Computed values

r²SCAN gives BNbV (I4/mmm, No. 139) an ε2^inter(0.5 eV) of 57, an ε2^inter(0.75 eV) of 39, an ε2^inter(1 eV) of 32, an ε2^inter(1.25 eV) of 34, an ε2^inter(1.5 eV) of 31 and an ε2^inter(2 eV) of 24.
r²SCAN predicts that Ba2PdScO6 (Fm-3m) has an ε2^inter(0.5 eV) of 2.5, an ε2^inter(0.75 eV) of 1.9, an ε2^inter(1 eV) of 2.6, an ε2^inter(1.25 eV) of 1.9, an ε2^inter(1.5 eV) of 0.42 and an ε2^inter(2 eV) of 1.3.
r2SCAN+rVV10 gives LaSSeSr (R3m, No. 160) an ε2^inter(0.5 eV) of 4.6, an ε2^inter(0.75 eV) of 8.9, an ε2^inter(1 eV) of 3.8, an ε2^inter(1.25 eV) of 1.6, an ε2^inter(1.5 eV) of 1.1 and an ε2^inter(2 eV) of 2.4.
r²SCAN gives GaHfNi4 (F-43m, No. 216) an ε2^inter(0.5 eV) of 108, an ε2^inter(0.75 eV) of 53, an ε2^inter(1 eV) of 38, an ε2^inter(1.25 eV) of 35, an ε2^inter(1.5 eV) of 23 and an ε2^inter(2 eV) of 20.